Computed values

[PBEsol] As2LaMgNi2 (No. 164): resistivity–mean free path product in the basal plane = 17.06 10⁻¹⁶ Ω m², ρλ along the c-axis = 14.16 10⁻¹⁶ Ω m², Poisson's ratio (Voigt–Reuss–Hill average) = 0.285, polycrystalline longitudinal sound velocity = 5.160 km/s, polycrystalline shear wave velocity = 2.831 km/s, elastic-constant Debye temperature TD = 366.3 K
[r2SCAN] BHfSTi (No. 160): resistivity–mean free path product in the basal plane = 11.77 10⁻¹⁶ Ω m², ρλ along the c-axis = 47.38 10⁻¹⁶ Ω m²
[PBEsol] Ag2SbSn (No. 166): resistivity–mean free path product in the basal plane = 11.49 10⁻¹⁶ Ω m², ρλ along the c-axis = 8.285 10⁻¹⁶ Ω m²
[LDA] RhPd (P-6m2): resistivity–mean free path product in the basal plane = 5.281 10⁻¹⁶ Ω m², ρλ along the c-axis = 3.963 10⁻¹⁶ Ω m²
[PBEsol] AuSiSr (No. 194): resistivity–mean free path product in the basal plane = 10.44 10⁻¹⁶ Ω m², ρλ along the c-axis = 65.41 10⁻¹⁶ Ω m², Poisson's ratio (Voigt–Reuss–Hill average) = 0.294, polycrystalline longitudinal sound velocity = 3.956 km/s, polycrystalline shear wave velocity = 2.137 km/s, elastic-constant Debye temperature TD = 246.3 K
[PBEsol] Cu3InY2 (No. 99): resistivity–mean free path product in the basal plane = 11.91 10⁻¹⁶ Ω m², ρλ along the c-axis = 26.15 10⁻¹⁶ Ω m², Poisson's ratio (Voigt–Reuss–Hill average) = 0.298, polycrystalline longitudinal sound velocity = 4.285 km/s, polycrystalline shear wave velocity = 2.297 km/s, elastic-constant Debye temperature TD = 287.7 K
[PBEsol] InGaTe2 (R-3m): resistivity–mean free path product in the basal plane = 11.80 10⁻¹⁶ Ω m², ρλ along the c-axis = 12.77 10⁻¹⁶ Ω m²
[PBEsol] Ca2SrZn (No. 123): resistivity–mean free path product in the basal plane = 19.90 10⁻¹⁶ Ω m², ρλ along the c-axis = 17.32 10⁻¹⁶ Ω m²